clean Ru(0001) surface, surface Ru atom (bonded to 9 Ru, and to Cl of the adsorbate; level with the adsorbate-free surface's top heavy atom; one of 4 alike) beside intact adsorbed NbCl5, adsorbed at an areal density of 0.99/nm² / r²SCAN on r²SCAN+rVV10 geometries / atoms-in-molecules (AIM) charge on Ru in the ground state: 0.06 e / atoms-in-molecules (AIM) charge on Ru with the core vacancy present and its charge counted: -0.21 e / difference between the highest and lowest initial-state Ru 3d5/2 shifts of like atoms: 0.05 eV